rev-vdW-DF2 predicts that CHOH adsorbed on Mo(110) (remark: this method missed its lab check; some starts fell apart, so it may be short-lived) has a formation energy referenced to gas-phase CH₄, H₂O and H₂ of 0.97 eV. rev-vdW-DF2 predicts that Ru(C₂H₅)(CO)₂ on Ru(10-15) (remark: this method missed its lab check) has a formation energy (reference phases: Ru(s), CH₄(g), H₂O(g), H₂(g)) of 2.45 eV.